Simulation summary

When boron impurity on the Si site at the 4H-SiC(0001)/Ti3SiC2(0001) interface (incorporated dose: 3.05x10^14 at/cm2) is calculated with DFT (r2SCAN) (remark: a lone dopant may differ; an idealized interface; this method failed its lab check on Si and Ge), the substitutional site energy on the Si site in the interior of 4H-SiC, relative to the main interface site is 1.82 eV, the ΔE for Si-site substitution in atomic layer 5 of 4H-SiC, referenced to the main interface site is 1.38 eV, the ΔE for Si-site substitution in atomic layer 3 of 4H-SiC, relative to the main interface site is 0.98 eV, the relative energy of the substitutional impurity on the Si site in the 1st atomic layer of 4H-SiC (main interface site = 0) is 0.00 eV and the substitutional impurity energy on the silicon site in the bulk region of Ti3SiC2, referenced to the principal interface site is 1.11 eV.

When As_Ge or As_Si at the Si0.5Ge0.5/Si(001) interface (incorporated dose: 1.69x10^14 at/cm2) is calculated with hybrid DFT (HSE06) (remark: the alloy is an ordered stand-in), the site energy w.r.t. the main interface site (substitutional, bulk-like Si) is 0.00 eV, the energy at the substitutional site in the third Si atomic layer relative to the main interface site is 0.00 eV, the energy change on moving the impurity from the main interface site to a substitutional site in the second atomic layer of Si is 0.03 eV and the substitutional impurity energy on the germanium site in the bulk region of Si0.5Ge0.5, referenced to the principal interface site is 0.07 eV.

When substitutional P on the Ge site at the NiGe(101)/Ge(111) interface (incorporated dose: 1.79x10^14 at/cm2) is calculated with DFT (r2SCAN) (remark: an idealized interface; this method failed its lab check), the substitutional impurity energy on the germanium site in the bulk region of NiGe, referenced to the principal interface site is 0.10 eV.

We ran hybrid DFT (HSE06) on Be substituting for Ga at the NiAl(001)/GaAs(001) interface (incorporated dose: 1.56x10^14 at/cm2) (remark: a lone dopant may differ; an idealized interface; the same calculation in r2SCAN failed its lab check on Si and Ge) and found that its substitutional impurity energy on the gallium site in the bulk region of GaAs, referenced to the principal interface site is 0.54 eV, its total energy with the impurity replacing Ga in the fourth atomic layer of GaAs minus that with it at the main interface site is 0.19 eV and its site energy when replacing gallium in the second atomic layer of GaAs, with the main interface site taken as zero is 0.00 eV.

When the InAs/GaSb(001) heterostructure with an interfacial Ga atom replaced by Al (incorporated dose: 1.33x10^14 at/cm2) is calculated with hybrid DFT (HSE06), the substitutional impurity energy on the gallium site in the bulk region of GaSb, referenced to the principal interface site is 0.02 eV, the total energy with the impurity replacing Ga in the fourth atomic layer of GaSb minus that with it at the main interface site is 0.02 eV and the site energy when replacing gallium in the second atomic layer of GaSb, with the main interface site taken as zero is 0.00 eV.

We ran DFT (r2SCAN) on SiO2/Si(111):H_i, abrupt interface (incorporated dose: 1.95x10^14 at/cm2) (remark: another sort of site lies lower; energies inside the oxide are probably several eV too high; an idealized interface; this method failed its lab check) and found that its interstitial energy in the silicon interior with respect to the main interface site is 0.40 eV, its energy of an interstitial at the interface relative to the main interface site is 0.00 eV, its E(X_O, interface) − E(X, main interface site) is -0.58 eV and its interstitial site energy in the bulk-like region of SiO2, referenced to the main interfacial site is 1.06 eV.

We ran hybrid DFT (HSE06) on Fe replacing Ga or In at the interface of In0.25Ga0.75N grown on GaN(0001) (incorporated dose: 2.85x10^14 at/cm2) (remark: a nearly equal site gives another shift) and found that its substitutional impurity energy on the gallium site in the bulk region of GaN, referenced to the principal interface site is 0.05 eV, its total energy with the impurity replacing Ga in the first atomic layer of GaN minus that with it at the main interface site is 0.04 eV, its site energy when replacing gallium in the second atomic layer of In0.25Ga0.75N, with the main interface site taken as zero is 0.00 eV and its substitutional impurity energy on the gallium site in the bulk region of In0.25Ga0.75N, referenced to the principal interface site is -0.02 eV.

We ran DFT (r2SCAN) on Ge replacing Al or In at the interface of In0.5Al0.5As grown on InP(001) (incorporated dose: 1.43x10^14 at/cm2) and found that its substitutional impurity energy on the indium site in the bulk region of InP, referenced to the principal interface site is 0.10 eV, its E(In site, 7th InP atomic layer) − E(main interface site) is 0.10 eV, its energy relative to the main interface site (In site, third atomic layer of InP) is 0.08 eV, its total energy with the impurity replacing In in the first atomic layer of InP minus that with it at the main interface site is 0.06 eV, its site energy when replacing indium in the second atomic layer of In0.5Al0.5As, with the main interface site taken as zero is 0.00 eV and its site energy when replacing aluminum in the second atomic layer of In0.5Al0.5As, with the main interface site taken as zero is 0.06 eV.

We ran DFT (r2SCAN) on oxygen substituting for phosphorus at the Au(001)/InP(001) interface (incorporated dose: 1.43x10^14 at/cm2) (remark: an idealized interface; this method failed its lab check on Si and Ge) and found that its substitutional impurity energy on the phosphorus site in the bulk region of InP, referenced to the principal interface site is 0.61 eV, its relative energy (P-site substitution in the 6th InP atomic layer vs. main interfacial site) is 0.57 eV, its total energy with the impurity replacing P in the fourth atomic layer of InP minus that with it at the main interface site is 0.39 eV and its site energy when replacing phosphorus in the second atomic layer of InP, with the main interface site taken as zero is 0.00 eV.

We ran hybrid DFT (HSE06) on substitutional As on the Si site at the ScSi(010)/Si(001) interface (incorporated dose: 1.69x10^14 at/cm2) (remark: a lone dopant may differ; an idealized interface; the same calculation in r2SCAN failed its lab check) and found that its site energy w.r.t. the main interface site (substitutional, bulk-like Si) is 1.64 eV, its energy at the substitutional site in the third Si atomic layer relative to the main interface site is 1.65 eV, its relative energy when substituting for Si in the first Si atomic layer (main interface site = 0) is 0.00 eV and its substitutional impurity energy on the silicon site in the bulk region of ScSi, referenced to the principal interface site is 0.47 eV.

We ran hybrid DFT (HSE06) on Sc replacing Ga or In at the interface of In0.25Ga0.75As grown on GaAs(001) (incorporated dose: 1.56x10^14 at/cm2) and found that its substitutional impurity energy on the gallium site in the bulk region of GaAs, referenced to the principal interface site is 0.26 eV, its site energy when replacing gallium in the second atomic layer of In0.25Ga0.75As, with the main interface site taken as zero is 0.00 eV and its substitutional impurity energy on the gallium site in the bulk region of In0.25Ga0.75As, referenced to the principal interface site is -0.05 eV.

We ran hybrid DFT (HSE06) on selenium substituting for arsenic at the Au(001)/GaAs(001) interface (incorporated dose: 1.56x10^14 at/cm2) (remark: a lone dopant may differ; an idealized interface; the same calculation in r2SCAN failed its lab check on Si and Ge) and found that its substitutional impurity energy on the arsenic site in the bulk region of GaAs, referenced to the principal interface site is 1.01 eV, its total energy with the impurity replacing As in the fourth atomic layer of GaAs minus that with it at the main interface site is 0.29 eV and its site energy when replacing arsenic in the second atomic layer of GaAs, with the main interface site taken as zero is 0.00 eV.